* AlN(0001) with OH and H₂O coadsorbed in a 3:1 ratio and occupying all top-layer Al sites, band of the O-H stretch of hydrogen-bonded OH2 bonded to Al (the 2nd highest in wavenumber of 6 such; one mode per cell), 1.0 nm² surface cell: r²SCAN+rVV10 (remark: the slab has an unscreened polarization field; noisy force constants) Cartesian interatomic force constant along the bond 32.7 eV/Å²
* amorphous SiO₂ surface model (OH coverage = 4.1 nm⁻²), band of the symmetric C-H stretch of CH3 bonded to N (2 modes per cell) at the reacting site after the step O-H* + SiMe3(NMe2) → O-SiMe2(NMe2)* + CH4, 1.5 nm² surface cell: r²SCAN+rVV10 (remark: one small patch, and a learned potential made the glass; noisy force constants; the product may have lower forms) Cartesian interatomic force constant along the bond 28.7 eV/Å²